Simulation summary

We ran OFR2 on the (10-10) surface of ReO₃ (P6/mmm) (12.3 Å film) and found that its N(E) within ~0.2 eV of E_F is 0.260 states/eV per atom.

We ran r2SCAN on a neutral vacancy on the platinum sublattice in Ir₃PtAl₄ (P4/mmm) (32-atom cell, from the pure elements) and found that its energy of formation is 1.70 eV.

When an iridium atom occupying a titanium lattice site in Ti₃Se₄ (P6₃/m) (1 in 12) is calculated with PBEsol, the N(E) within ~0.4 eV of E_F is 0.634 states/eV per atom.

When the (010) surface of Mn₂TiSe₄ (Cm) (7.0 Å film) is calculated with r2SCAN, the mean NN distance is 2.480 angstrom, the slab thickness between the outermost nuclei is 7.029 angstrom and the minimum distance between any two atoms is 2.399 angstrom.

We ran PET-OMat-S (machine-learned potential) on a neutral vacancy on the tungsten sublattice (next to 2 Mo, 4 Ta and 2 W) in Ta₂W₃Mo₂ (C2/m) (28-atom cell, from the pure elements) and found that its energy of formation is 3.56 eV.

We ran r2SCAN on neutral interstitial strontium in Sr₂Cu₆As₅ (I4/mmm) (26-atom cell) and found that its N(E) within ~0.4 eV of E_F is 0.200 states/eV per atom.

We ran HSE06 on the (100) surface of Pt₄Cu₃ (I4/mmm) (6.8 Å film) and found that its E_vac − E_F is 4.76 eV.

We ran PBEsol on a neutral Ti vacancy (site 2 of 2) in Ti6ZnBi (P-6m2) (24-atom cell) and found that its N(E) within ~0.4 eV of E_F is 1.231 states/eV per atom.